Calculated properties

Al3NO3 (R-3m), +2% uniaxial strain along [0001], other dimensions held | GGA-PBEsol | lowest ω_opt(Γ) (< 0 if imaginary): 208.8 1/cm | ε∞ (isotropic average): 3.679
VLaO3 (Pm-3m, cubic), at a pressure of 2 GPa | GGA-PBEsol | net magnetic moment μ: 0.03 μ_B/atom
PbCsI2Br (Pmmm, orthorhombic), initial symmetry P21/m | revPBE (remark: doubtful: it includes the strain energy of another functional's geometry) | formation enthalpy: -1.10 eV per atom
pyrochlore Mn2Y2O7 | GGA-PBEsol | mh* (harmonic average over directions): 1.954 m_e | highest spin magnetic moment among all atomic sites: 2.775 μ_B
AlIn2As3 (Cm, monoclinic), Imm2-ordered | GGA-PBE | average volume per atom: 27.4 A^3/atom
CrCu2MgF7 (Imma, orthorhombic) | PBE+U | highest spin magnetic moment among all atomic sites: 2.970 μ_B
HfTiSe4 (P-4m2) | GGA-PBEsol | unit-cell parameter a: 4.483 Å | cell length c: 6.509 Å | ρ: 6.882 g/cm^3 | average nearest-neighbor distance: 2.603 Å | min. Se–1NN distance: 2.577 Å | maximum first-shell Se–neighbour separation r_max: 3.359 Å
Cd2AsCl (R3m, rhombohedral), (0001) biaxial strain, ε = +2.4% | GGA-PBEsol | out-of-plane strain ε⊥ for the (0001) orientation: -2.155 %
rhombohedral FeBiO3, at a pressure of 5 GPa | mBJ | net magnetic moment μ: 0.00 μ_B/atom [experiment: FeBiO3 (perovskite): saturation moment per atom = 0.01 μB (in a saturating field, 5 K, weak ferromagnetism of canted antiferromagnet, epitaxial film, SQUID magnetometry)]
NiCoFe (P3m1, trigonal), -1.5% [0001] uniaxial strain | GGA-PBEsol | unit-cell parameter a: 2.467 Å | cell length c: 6.006 Å | ρ: 9.103 g/cm^3 | average nearest-neighbor distance: 2.449 Å | min. Ni–1NN distance: 2.445 Å | maximum first-shell Ni–neighbour separation r_max: 2.467 Å
TlCsBr2 (P-3m1, trigonal) | PET-MAD-S 1.6 (machine-learned potential) | formation enthalpy: -1.58 eV per atom
AlIr2Mg (Fm-3m, cubic) | r²SCAN | average volume per atom: 13.9 A^3/atom
IrLaGe3 (I4mm, tetragonal) | DFT-LDA | D(E) averaged from about 0.2 eV below to about 0.2 eV above EF: 0.306 states/eV per atom
Ta2NbSi6 (C222), +1.5% biaxial strain in the (001) plane | TPSS | calculated band gap: 0.00 eV
cotunnite-type SnCl2, biaxially strained by +4.5% in the (100) plane, cell otherwise fixed | rev-vdW-DF2 (remark: doubtful) | CBM effective mass: 0.89 m_e
LuPb2AsS6 (P4/mmm) | GGA-PBEsol | formation enthalpy: -0.37 eV per atom